{"formula": "a-InGaZnO4 at a low density of 4.75 g/cm³", "case": "O atom (bonded to 2 In and 1 Ga; 3.42 Å from the defect) at an O vacancy (charge 0; the missing O was bonded to 1 In, 2 Ga and 1 Zn; nearest metals Ga at 1.6 Å, In at 2.1 Å, Ga at 2.2 Å, Zn at 2.5 Å and Ga at 2.9 Å)", "xc": "r2SCAN meta-GGA", "remark": "such values missed their lab check; a learned potential made the glass", "NQCC C_Q for ¹⁷O [MHz]": 6.24, "η (EFG)": 0.31}